First-principles data

According to r²SCAN-D4//ωB97X-D3(BJ), the gas-phase ion-pair dissociation e⁻ + TaF₃Cl → TaF₃⁺ + Cl⁻ + e⁻ (remark: not checked against measurements) has a thermochemical onset at 0 K of 8.84 eV.
According to r2SCAN, an In atom (bonded to 4 O; to 5 O without the defect; 2.38 Å from the defect) at an O vacancy holding one H (charge -1; as H on metal; the missing O was bonded to 3 In and 1 Zn; nearest metals In at 1.9 Å, In at 2.2 Å, In at 2.2 Å, In at 2.4 Å and Zn at 2.9 Å) in amorphous In-Ga-Zn-O (In:Ga:Zn = 4:2:3) (remark: such values missed their lab check, which had only other elements; a learned potential made the glass; it may ionize in a larger cell; metals trap two of the electrons, and in HSE06 such forms are almost never as stable as charge +1) has a QCC C_Q for In-115 of 167 MHz and an asymmetry ηQ of the quadrupole coupling tensor of 0.84.
According to HSE06, S on O's site in monoclinic ZrO2 (P21/c) (on the 4e site with 3 Zr + 1 O neighbours at a mean 2.21 Å) (remark: a further charge may be stable; a charge may not be stable) has a lowest charge state that is stable of -2 e.
At the rev-vdW-DF2 level, N2H4 adsorbed on TiN(111), with a full layer of NH in the places of the next N (coverage 1.08 per nm², intact) (remark: not checked against measurements; an idealized termination) shows an E_slab+ads − E_slab − E_ads,free of -0.33 eV.
At the r²SCAN+rVV10 level, a freestanding (011)-oriented HfO₂ thin film 8 cation layers thick, cut from the ferroelectric orthorhombic Pca2_1 phase (polar axis c, with 4 H2O taken up on each face per 37 Å² cell) (remark: not checked against measurements) shows an average bond length d_avg of O coordinated to 3 metal atoms at the surface with positive polarization charge of 2.08 Å, a mean Bader charge of 3-coordinate oxygen at the positively polarised face of -1.30 e, a mean M–(μ_1-OH) distance on the P+ side of 2.11 Å, a Bader charge averaged over OH species bonded to 1 cation at the surface with positive bound charge of -0.70 e, a mean distance from OH to its 2 neighboring cations at the surface with positive polarization charge of 2.17 Å and an average QTAIM charge of OH with 2 cation neighbors at the surface with positive polarization charge of -0.71 e.
According to r²SCAN+rVV10, adsorbed Ni cluster of size n = 6 on Co(0001) (lowest form found, unreacted with the surface) (remark: this method missed its lab check) has a per-atom dissociation energy of the supported cluster into isolated adatoms of 0.59 eV, an energy to remove one atom from the cluster as an isolated adatom of 0.87 eV, a formation energy per atom relative to the bulk metal of 0.48 eV, an energy released per atom on forming the adsorbed cluster from free gas-phase atoms (positive if exothermic) of 4.37 eV, an energy cost of dividing into two surface-bound clusters with 4 and 2 atoms of 1.35 eV and an energy cost of dividing into two surface-bound clusters with 3 and 3 atoms of 1.03 eV.
According to LDA, α-PbO₂-type TiO₂ with 2 Hf substituted for Ti per 8 formula units (one quasi-random cell, stress-free) (remark: the same calculation in r2SCAN+rVV10 missed its lab check; these methods wrongly put other TiO2 phases below rutile; the α-PbO2-type cell's phonons weren't tested) has an energy difference ΔE relative to the rutile structure of -56.3 meV per formula unit.
At the CCSD(T)//ωB97X-D3(BJ) level, gaseous CF2ClI (name: chlorodifluoroiodomethane) shows an IE_v of 10.24 eV and an adiabatic ionization potential of 10.10 eV.
According to PBE0-D3(BJ), the gas-phase reaction Si(OMe)3(StBu) → Si(OMe)3 + StBu has a R(Si-S_LG) in the reactant, LG = leaving group of 2.113 Å, a cumulative Wiberg-Mayer bond order of the leaving ligand to the remaining fragment of 0.94, a reciprocal of the compliance constant of the bond that breaks of 251 N/m, an atoms-in-molecules (AIM) charge on the leaving ligand in the reactant of -0.69 e and a vertical electronic dissociation energy (unrelaxed fragments) of 399 kJ/mol.
At the DLPNO-CCSD(T)/CBS//B3LYP-D4 plus ωB97M-V/SMD solvation level, the breaking of the Si-O bond in a cluster model of SiO₂, SiF₃-OSiH₃, on reaction with HF in the aqueous phase (3 further explicit waters, etchant at 1 mol/L, associative path) (remark: this method missed its lab check) shows a ΔG‡ at 25 °C (maximum rise in G from the reactants or any prior minimum) of 44.5 kJ/mol and a log10(k_Eyring/s⁻¹) per bond at 25 °C with 1 mol/L etchant of 5.0.
According to HSE06 on r²SCAN geometries, an O atom (neighbours Ga at 1.83 Å (which has 3 O), Zn at 1.96 Å (4 O), In at 2.02 Å (5 O); 3.1 Å from the defect) at an O vacancy (charge +1; the missing O was bonded to 1 In, 1 Ga and 1 Zn; nearest metals Ga at 1.9 Å, Zn at 2.3 Å, In at 2.5 Å, Zn at 3.2 Å and In at 3.4 Å) in am-InGaZnO₄ (remark: a learned potential made the glass; it may ionize in a larger cell; this form is never the stable one in HSE06) has a l = 0 component of the spin population in the atom's PAW augmentation sphere of 0.007 electrons and a spin-up minus spin-down p occupancy of the atom's PAW sphere of 0.024 electrons.
At the transition-state theory on rev-vdW-DF2//r²SCAN+rVV10 level, the reaction [C6H4N3]H* + Hf(NMe2)4 → [C6H4N3]Hf(NMe2)3* + HNMe2 (Hf(NMe2)4 = tetrakis(dimethylamido)hafnium) at a full inhibitor layer of benzotriazole (bound by benzotriazole → C6H5N3*; 1.9 per nm²) on bare Ru(0001) slab (1.57 nm² cell, gas at 10 Pa) (remark: not checked against measurements; a higher saddle may lie on the way; with estimated vibrations) shows a log10 of the net rate per site in s⁻¹ at 150 °C, ignoring competing reactions of 1.1, a log10 of the net rate per site in s⁻¹ at 250 °C, ignoring competing reactions of -0.4 and a log10 of the net rate per site in s⁻¹ at 350 °C, ignoring competing reactions of -1.4.